Q: What does r²SCAN-D4/SMD//B3LYP-D4 give for the aqueous oxidation of the Si-Sb bond of SiF3-SbH2 (a cluster model of antimony-doped silicon) by HO2⁻ (1 M etchant, +3 explicit H2O, multi-step oxidation) (remark: this method missed its lab check)?
A: The Gibbs energy of the reactant complex relative to the separated reactants (25 °C) is 18.7 kJ/mol, the Gibbs energy of the intermediate relative to the separated reactants (adduct, 25 °C) is -56.3 kJ/mol, the Gibbs energy of the second transition state relative to the separated reactants (Sb-O forms, Si-Sb breaks, O-O breaks and H transfer, 25 °C) is -60.7 kJ/mol and the Gibbs energy of the product complex relative to the separated reactants (25 °C) is -478.0 kJ/mol.

Task: estimate the r²SCAN result for silver diffusing by the vacancy mechanism in N₃Nb₄ in I4/mmm (substitutional on the Nb site, paired with V_Nb).
Answer: Bader charge of Ag (at the transition state) -0.01 e, magnetic moment of Ag (at the transition state) 0 μB, relaxation volume (at the transition state) 1.9 Å³, shortest Ag-N distance (at the transition state) 2.39 Å and shortest Ag-Nb distance (at the transition state) 2.72 Å

Task: estimate the r²SCAN result for a substitutional tungsten impurity at the aluminum site (W_Al) in α-aluminum(III) oxide (μ_tot(q = -3) = 0 μB, μ_tot(q = -4) = 1 μB) (remark: one charge is never the lowest (negative U); a lower electronic state was found; an unsure charge correction; one vibration describes it poorly; a lower state was found; from an extrapolated curve; such barriers missed their lab check, and real ones can be far lower).
Answer: Marcus capture barrier (electron capture at charge -3) 0.36 eV

Q: What does r²SCAN give for N_Si + H near the Si₂N₂O/Si(001) interface (distance from interface 1 into the Si: 3.9 Å) (remark: one site in one model; this method missed its lab check)?
A: The Si-H bond length (charge state +1) is 1.484 Å, the harmonic Si-H stretch wavenumber (charge state +1) is 2203 cm-1, the anharmonic Si-H stretch wavenumber (charge state +1) is 2130 cm-1, the harmonic Si-D stretch wavenumber (charge state +1) is 1585 cm-1 and the anharmonic Si-D stretch wavenumber (charge state +1) is 1547 cm-1.

Q: What does rev-vdW-DF2 give for HCO on Si-terminated HfSi(210) (b < c < a setting) (remark: this method missed its lab check)?
A: The formation energy (against CH4(g), H2O(g) and H2(g)) is 0.88 eV.

Task: estimate the ωB97X-D3(BJ) result for the GaF₃ + SiHCl₃ → Ga(SiCl₃)F₂ + HF silylation transition state in the gas phase (singlet reaction channel).
Answer: Ga-F distance (breaking bond) 1.95 Å, Ga-F Mayer bond order (breaking bond) 0.53, H-Si distance (breaking bond) 1.88 Å, H-Si Mayer bond order (breaking bond) 0.40, Ga-Si distance (forming bond) 2.60 Å and Ga-Si Mayer bond order (forming bond) 0.43

Task: estimate the r²SCAN result for diffusion of the interstitial Cu along the Σ13 (31-40) twin boundary in WC-type TaN (remark: not checked against measurements).
Answer: segregation energy from the same defect in bulk TaN (negative if bound) -5.67 eV

Q: What does ωB97X-D3(BJ) give for the gas-phase ligand exchange TaH3Cl2 + SiH4 → TaH4Cl + SiH3Cl?
A: The Ta-H distance (new bond in the first product) is 1.76 Å, the Ta-H Mayer bond order (new bond in the first product) is 0.97, the Hirshfeld charge on the Ta in the first product is 0.59 e, the Si-Cl distance (new bond in the second product) is 2.05 Å, the Si-Cl Mayer bond order (new bond in the second product) is 1.13 and the Hirshfeld charge on the Si in the second product is 0.34 e.

Q: What does r²SCAN+rVV10 give for a substrate-free (0001) slab of 4 cation planes cut from hexagonal La₂O₃ (space group P-3m1) (indexed with a = 3.9 Å, b = 3.9 Å, c = 6.1 Å, (2×2) slab, each surface with 1 adsorbed H₂O per 53 Å²) (remark: this method missed its lab check; it may have no barrier to the lower form; only metastable)?
A: The surface energy (mean of both faces, relative to the crystal and free H2O at 0 K) is 0.68 J/m² and the energy change from the bare film (per H2O taken up, negative if favorable) is -0.982 eV.

Q: What does HSE06-D3(BJ)//r²SCAN+rVV10 give for the reaction O-W(NtBu)2(NMe2)* + H2O2 → O-W(NtBu)2(OOH)* + HNMe2 (co-reactant's ligand exchange; following O-H* + W(NtBu)2(NMe2)2 → O-W(NtBu)2(NMe2)* + HNMe2; the grafted W is bonded to one O of the surface) on (101)-oriented alpha-cristobalite SiO₂ with a silanol number of 4.9 OH/nm2 (all single silanols) (lateral cell size 1.63 nm²) (remark: not checked against measurements)?
A: The adsorption energy before reaction (negative if bound) is -0.73 eV, the reaction energy (from the separated reactants to the separated products) is 0.10 eV, the reaction energy (from the separated reactants to the separated products, at the best site found) is -0.05 eV, the reaction energy (from the separated reactants to the adsorbed products, before desorption) is -0.84 eV and the desorption energy of the gaseous product is 0.93 eV.

Task: estimate the HSE06 ΔSCF on r²SCAN+rVV10 geometries result for a surface Ti atom (bonded to 5 O, and to O of the adsorbate; 1.3 Å below the adsorbate-free surface's top heavy atom; one of 2 alike) beside reacted acetic acid (split into C2H3O2 (on Ti) and H (on O)) on bare TiO₂ rutile (110) surface (surface coverage 0.87 nm⁻²) (remark: its calibration, in a metal, may not carry over; other products may be lower; less sure, as electrons probably drifted into a level that the hole pulls down; less sure for a transition metal in a compound).
Answer: core-level Ti 2p3/2 binding energy (from the vacuum level of the adsorbate-free surface, calibrated to one measured line) 464.32 eV

Q: What does HSE06 on r²SCAN geometries give for an O atom (bonded to 3 In; 3.34 Å from the defect) at an O vacancy holding one H (charge +1; as H on metal; the missing O was bonded to 2 In and 2 Zn; nearest metals Zn at 1.7 Å, Zn at 1.8 Å, In at 2.5 Å, In at 2.7 Å and Zn at 3.6 Å) in a-InGaZnO (In:Ga:Zn = 3:1:1) (remark: such values missed their lab check; a learned potential made the glass)?
A: The quadrupole coupling C_Q of ¹⁷O is 6.52 MHz.